Calculated properties

crystal, space group, system, theory, remark, result
amorphous SiO2 with 4.1 OH per nm², -, "bis(tert-butylimido)bis(dimethylamido)molybdenum adsorbed, 1.45 nm² cell", transition-state theory on optB88-vdW//r2SCAN+rVV10, not checked against measurements; one patch of a glass that a learned potential made; the slab has a lower form, "Arrhenius activation energy Ea,des for desorption of the intact molecule, T = 250 °C 1.51 eV; log10(k_des/s⁻¹) for molecular desorption at 150 °C 3.1; log10(k_des/s⁻¹) for molecular desorption at 250 °C 6.6; log10(k_des/s⁻¹) for molecular desorption at 350 °C 8.9; log10(k_des/s⁻¹) for molecular desorption at 450 °C 10.6"
AlH3/Al3Ta(110) (Al-terminated), -, -, detailed balance with unit sticking on optB88-vdW//rev-vdW-DF2, the same calculation in rev-vdW-DF2 missed its lab check on binding energies, log₁₀ of the desorption rate coefficient in s⁻¹ at 200 °C -4.6; log₁₀ of the desorption rate coefficient in s⁻¹ at 300 °C -0.9; log₁₀ of the desorption rate coefficient in s⁻¹ at 400 °C 1.6
H-passivated Si(001)-(2×1), -, "reaction GeH2(g) + H* → GeH3* (insertion in a surface bond) at a surface Si atom, 2.36 nm² simulation cell", HSE06-D3(BJ)//r2SCAN+rVV10, not checked against measurements, "ΔE‡ (from the adsorbed state) 0.29 eV; relative energy of the transition state (zero = separated reactants) -0.82 eV; Ea,rev 1.50 eV"
gaseous MoI2, -, name: molybdenum diiodide, ωB97M-V//ωB97X-D3(BJ), -, weight of Mo-centered 4d orbitals in the relaxed anion's excess-electron orbital 70 %; weight of I-centered 5p orbitals in the relaxed anion's excess-electron orbital 29 %; r.m.s. radius of the attached electron's orbital in the geometry-optimised anion 2.0 Å
CrB-type ZrPd, -, "crystal structure from r2SCAN, cell edges a, c, b in order of increasing length", r2SCAN + Boltzmann transport with a constant mean free path, this method missed its lab check; the lattice has imaginary phonons at 295 K in one or more functionals, "ordinary RH (B ∥ a, B → 0, 295 K) -3.99 ×10⁻¹⁰ m³/C; weak-field ordinary Hall coefficient at 295 K with the magnetic field along the b axis 1.11 ×10⁻¹⁰ m³/C; low-field ordinary Hall coefficient RH at 295 K for B ∥ c -3.52 ×10⁻¹⁰ m³/C; orientationally averaged weak-field ordinary Hall coefficient at 295 K -2.13 ×10⁻¹⁰ m³/C"
θ-CuAl2 with Co substituted on Al sites at the (101)[010] symmetric tilt grain boundary, -, one segregated atom for every 0.92 nm² of boundary, RPBE, not checked against measurements; a lower structure of the clean boundary exists, energy of the solute at its most stable segregation site minus that on a substitutional site in bulk CuAl2 -0.94 eV
"Ge(100)-(2×1), with one OH and one H on each dimer, and every OH on the same side of the row", -, "B atom (in BCl2; bonded to 2 Cl, and to O of the surface) of the adsorbed product of the step O-H* + BCl3 → O-BCl2* + HCl, coverage 0.78 per nm²", HSE06 ΔSCF on r2SCAN+rVV10 geometries, "not checked against measurements; the product may have lower forms; less sure, as electrons probably drifted into a level that the hole pulls down", "B 1s XPS peak shift in binding energy, referenced to B with 3 bonded Cl neighbours in BCl3 vapour -2.72 eV"
amorphous indium gallium zinc oxide with an atomic ratio of In:Ga:Zn = 2:1:1, -, "Ga atom (bonded to 5 O; 3.41 Å from the defect) at interstitial H (charge -1; as H on metal; nearest metals In at 1.7 Å, In at 2.1 Å, Zn at 2.5 Å, In at 3.2 Å and In at 3.4 Å)", LAK on r2SCAN geometries, such values missed their lab check; a learned potential made the glass; usually not the lowest form at this charge; includes a lasting rearrangement of the glass, C_Q(⁷¹Ga) -13.9 MHz
zinc-blende GeSi, -, Fe_{Si}, r²SCAN, -, "unpaired electron number in the q = 0 state 4; local magnetic moment on the Fe atom in charge state 0, within its PAW sphere 3.24 μB"
glassy InGaZnO4, -, "Ga atom (bonded to 4 O; 3.05 Å from the defect) at interstitial H (charge +1; as a hydroxyl; nearest metals In at 2.4 Å, In at 2.6 Å, Ga at 2.9 Å, In at 3.0 Å and Ga at 3.1 Å)", r²SCAN, such values missed their lab check; a learned potential made the glass, C_Q(⁷¹Ga) -23.0 MHz; electric-field-gradient (EFG) asymmetry η 0.34
wurtzite ZnO, P63mc, "Sn on Zn's site, charge +1, spin 1/2, about C3v symmetry, nucleus: Zn with 4 O at 1.94 to 2.05 Å, 3.29 Å from the atom with the most spin, mean of 3 alike", PBEsol on HSE06 geometries, probably depends on the cell's size; the isotropic part lacks core polarization, a_iso(⁶⁷Zn) 13.1 MHz; Zn-67 anisotropic HFCC A_dip (A∥ = A_iso + 2A_dip) 0.20 MHz
clean (-111) face of HfO2 in the monoclinic phase, -, "F atom (bonded to C; one of 3 alike) of intact adsorbed CF4, adsorbed at an areal density of 0.76/nm²", PBEsol ΔSCF on r2SCAN+rVV10 geometries, "its lab check passed, but had no case like this", F 1s XPS peak position on a binding-energy scale zeroed at the adsorbate-free surface's vacuum level and calibrated with one measured line 695.07 eV
3R-moly disulfide, -, "N_{S}, at the 3a Wyckoff position with 3 Mo nearest neighbours, average distance 2.40 Å", HSE06, may be too deep; not checked against measurements, E(−/0) - E_VBM 0.31 eV; E_CBM - E(−/0) 1.02 eV
the reaction CHC(O)O* → CO2* + CH* on Rh(111), -, -, harmonic transition-state theory on rev-vdW-DF2, this method missed its lab check on barriers, "200 °C forward rate constant, log10(k/s⁻¹) 9.6; 300 °C forward rate constant, log10(k/s⁻¹) 10.2; 400 °C forward rate constant, log10(k/s⁻¹) 10.7; lg(k_rev/s⁻¹) at 300 °C, site-normalised, unit coverages 1.8"
gas-phase reaction SiMe3(OMe) + H2O → SiMe3(OH) + MeOH, -, -, ωB97M-V//PBE0-D3(BJ), not checked against measurements, reaction enthalpy at 298 K 4.5 kJ mol⁻¹; ΔG_rxn at 298 K and 1 bar 0.0 kJ mol⁻¹; ΔG_rxn at 500 K and 1 bar -4 kJ mol⁻¹; ΔG_rxn at 700 K and 1 bar -9 kJ mol⁻¹
pristine Ru(0001), -, "C atom (bonded to H, 2 C and Co; one of 5 alike) of intact adsorbed CoCp(CO)2, adsorbed at an areal density of 0.99/nm²", r2SCAN+rVV10, "at best metastable, as a reacted form is lower", bonded C–H distance 1.08 Å; min. C-C bond distance 1.42 Å; largest bond length d(C–C) 1.43 Å; bonded C–Co distance 2.07 Å; height above the topmost non-hydrogen atom of the adsorbate-free surface 3.6 Å
a shorted capacitor of polar (Pca21) Hf0.5Zr0.5O2 (001) between Mo(110) electrodes, -, "8 cation planes thick, ordered alloy, bcc Mo strained to fit the film, abrupt single-domain model, polarization counted from cubic fluorite, with 1/2 O removed and 1/2 F added for each outermost cation at its top interface", r2SCAN+rVV10, "not checked against measurements; such voltages were far off in lab checks, mostly with the wrong sign", "built-in voltage (ΦBn,top − ΦBn,bottom)/q at D = 0 -0.01 V"
CaF2, Fm-3m, "interstitial H next to interstitial H, in its lowest form at each charge", HSE06, the pair may not be bound; not checked against measurements, "lowest diagonal component of the elastic dipole tensor in its principal axes, for charge state +2 and a Fermi level at the valence band edge (positive if it swells the crystal) 5.0 eV; middle eigenvalue of the elastic dipole tensor, charge state +2, EF at the valence band maximum (positive for lattice expansion) 6.8 eV; P1 in the +2 charge state for EF = Ev (elastic dipole principal values ordered P1 ≥ P2 ≥ P3, positive for dilatation of the crystal) 16.6 eV"
MgAg2Cd, Fm-3m, -, TASK, not checked against measurements, "Fermi surface area (both spin channels included) 32.2 Å⁻²; ⟨vF⟩ 15.5 ×10⁵ m/s; g(EF), electronic density of states per atom at the Fermi level 0.240 states/(eV atom)"
4H-SiC, P63mc, "As on Si's site next to a vacancy of C, on the hexagonal site of C and the hexagonal site of Si, net spin 0 μB at charge +1 and 1 μB at charge 0", HSE06, "the carrier changes its orbital on the way; such barriers missed their lab check, and real ones can be far lower", "electron capture barrier from Marcus theory (initial charge state +1) 0.13 eV; Marcus hole-capture barrier, q = 0 0.96 eV"
coherent epitaxial Co film on V(110), -, -, r2SCAN+rVV10, "this method missed its lab check on wetting; the slab's magnetism may be an artefact; the reference is hcp Co, though this method puts fcc lower", ΔEf (ML 2) per atom vs. unstrained bulk metal 0.09 eV; ΔEf (ML 3) per atom vs. unstrained bulk metal 0.07 eV
bare NiAl(110), -, "surface Ni atom (bonded to 6 Al and 3 Ni, and to N of the adsorbate; level with the adsorbate-free surface's top heavy atom) beside intact adsorbed benzotriazole, coverage 1.08 per nm²", r2SCAN+rVV10, -, length of the shortest nickel–aluminum bond 2.43 Å; max. Ni-Al bond distance 2.68 Å; min. Ni-Ni bond distance 2.81 Å; largest bond length d(Ni–Ni) 2.90 Å; length of the Ni-N bond to the adsorbed species 1.91 Å
an isolated pair of neutral Cl and Nb atoms, -, "lowest electronic state found, relative to the separate atoms", scalar-relativistic Hartree-Fock, not checked against measurements, E_int at R = 0.25 Å 7622.6 eV; E_int at R = 0.3 Å 5008.1 eV; E_int at R = 0.35 Å 3494.0 eV; E_int at R = 0.4 Å 2483.6 eV; E_int at R = 0.45 Å 1765.5 eV; E_int at R = 0.5 Å 1290.1 eV
"P42/nmc tetragonal ZrO2, Ga on 6.25% of cation sites, compensating O vacancies on 1.56% of O sites", -, "Zr30Ga2O63 SQS supercell, one configuration, matched to the polar phase's (001) plane at -1% biaxial strain, own lowest-energy orientation", PBEsol, not checked against measurements, shortest edge length of the pseudo-cubic unit cell 4.991 Å; intermediate pseudocubic lattice parameter 5.077 Å; long-axis lattice parameter of the pseudocubic cell 5.195 Å